{"formula": "clean (101) surface of anatase TiO₂ with 5.2 O nm⁻² exchanged for F at a ratio of 2 F per O", "case": "surface unit cell of 1.16 nm²", "xc": "rev-vdW-DF2//r²SCAN+rVV10", "vacuum potential energy step change from the unmodified surface, relative to the deep-slab potential [eV]": 1.77}
{"formula": "7.4 HCl per nm² adsorbed on hydroxylated wurtzite ZnO(0001) with 5.6 bridging OH per nm²", "case": "surface unit cell of 1.08 nm²", "xc": "r²SCAN+rVV10", "remark": "a rebuilt layer, which a real surface needn't reach; the polar slab has an unscreened field", "vacuum potential energy step change from the unmodified surface, relative to the deep-slab potential [eV]": 2.58}
{"formula": "hydroxylated m-HfO₂(1̄11) [2.3 terminal + 2.3 bridging OH nm⁻², 1.5 OH nm⁻² → F]", "case": "surface unit cell of 1.31 nm²", "xc": "r²SCAN+rVV10", "vacuum potential energy step change from the unmodified surface, relative to the deep-slab potential [eV]": 0.17}
{"formula": "F-adsorbed InP(110) (θ = 1.4 F/nm², initially adsorbate-free surface)", "case": "surface unit cell of 1.47 nm²", "xc": "rev-vdW-DF2//r²SCAN+rVV10", "remark": "r2SCAN+rVV10 missed its lab check on level shifts", "vacuum potential energy step change from the unmodified surface, relative to the deep-slab potential [eV]": 0.39}
{"formula": "H-passivated Si(110) slab, one H per top Si atom, with 1.6 HCl per square nanometre adsorbed on it", "case": "surface unit cell of 1.25 nm²", "xc": "r²SCAN+rVV10", "remark": "a rebuilt layer, which a real surface needn't reach; this method missed its lab check on level shifts", "vacuum potential energy step change from the unmodified surface, relative to the deep-slab potential [eV]": 0.33}
{"formula": "4H-SiC(0001), with one OH on each top Si atom, after replacing 6.1 OH per nm² by Cl", "case": "0.98 nm² cell", "xc": "HSE06//r²SCAN+rVV10", "remark": "on the hexagonally stacked one of this polytype's two terraces; r2SCAN+rVV10 missed its lab check on level shifts; the starting surface has a lower form", "vacuum potential energy step change from the unmodified surface, relative to the deep-slab potential [eV]": 0.75}
{"formula": "HF-treated MoO₃(010) (alpha phase, bare before treatment, 1.5 molecules adsorbed per nm²)", "case": "surface unit cell of 1.29 nm²", "xc": "rev-vdW-DF2//r²SCAN+rVV10", "remark": "the slab may be too thin", "vacuum potential energy step change from the unmodified surface, relative to the deep-slab potential [eV]": 0.00}
{"formula": "rearranged model of amorphous Al₂O₃ with OH termination in which bromine replaces 3.6 OH groups per square nanometer", "case": "surface unit cell of 1.11 nm²", "xc": "rev-vdW-DF2//r²SCAN+rVV10", "remark": "a rebuilt layer, which a real surface needn't reach; one patch of a glass that a learned potential made", "vacuum potential energy step change from the unmodified surface, relative to the deep-slab potential [eV]": 2.38}
{"formula": "OH-terminated amorphous SiO₂ (restructured, HCl uptake of 1.4 molecules nm⁻²)", "case": "surface unit cell of 1.45 nm²", "xc": "r²SCAN+rVV10", "remark": "a rebuilt layer, which a real surface needn't reach; one patch of a glass that a learned potential made", "vacuum potential energy step change from the unmodified surface, relative to the deep-slab potential [eV]": 0.67}
{"formula": "reconstruction of the clean β-phase Ga₂O₃ (010) face, after HF adsorption (7.3 molecules nm⁻²)", "case": "surface unit cell of 1.37 nm²", "xc": "rev-vdW-DF2//r²SCAN+rVV10", "remark": "a rebuilt layer, which a real surface needn't reach", "vacuum potential energy step change from the unmodified surface, relative to the deep-slab potential [eV]": 0.18}
{"formula": "rearranged NH₂/NH-terminated amorphous Si₃N₄ after replacement of 1.7 NH₂/nm² with F", "case": "surface unit cell of 1.16 nm²", "xc": "HSE06//r²SCAN+rVV10", "remark": "one patch of a glass that a learned potential made", "vacuum potential energy step change from the unmodified surface, relative to the deep-slab potential [eV]": 0.44}
{"formula": "hydroxylated monoclinic ZrO₂(1̄11), with 4.5 bridging OH per nm², after replacing 3.0 OH per nm² by Br", "case": "surface unit cell of 1.33 nm²", "xc": "r²SCAN+rVV10", "vacuum potential energy step change from the unmodified surface, relative to the deep-slab potential [eV]": 1.25}
{"formula": "initially bare surface of amorphous InGaZnO₄ with sulfur replacing 1.7 oxygen atoms per square nanometer", "case": "surface unit cell of 1.16 nm²", "xc": "r²SCAN+rVV10", "remark": "one patch of a glass that a learned potential made", "vacuum potential energy step change from the unmodified surface, relative to the deep-slab potential [eV]": 0.09}
{"formula": "initially bare Si0.5Ge0.5(100), with buckled dimers (p(2×2)), after adsorbing 1.6 HF per nm²", "case": "surface unit cell of 1.23 nm²", "xc": "RPBE//r²SCAN+rVV10", "remark": "one random arrangement of the alloy; r2SCAN+rVV10 missed its lab check on level shifts", "vacuum potential energy step change from the unmodified surface, relative to the deep-slab potential [eV]": 0.36}
{"formula": "initially clean Ge(100)-p(2×2) with buckled dimers after adsorption of 4.7 HF molecules per nm²", "case": "surface unit cell of 1.28 nm²", "xc": "rev-vdW-DF2//r²SCAN+rVV10", "remark": "a rebuilt layer, which a real surface needn't reach; r2SCAN+rVV10 missed its lab check on level shifts", "vacuum potential energy step change from the unmodified surface, relative to the deep-slab potential [eV]": 0.60}
{"formula": "In₂O₃(111) (bixbyite phase, fluorinated, 3.4 μ-F/nm²) + 4.5 adsorbed HF/nm²", "case": "surface unit cell of 1.78 nm²", "xc": "r²SCAN+rVV10", "remark": "a rebuilt layer, which a real surface needn't reach", "vacuum potential energy step change from the unmodified surface, relative to the deep-slab potential [eV]": 0.48}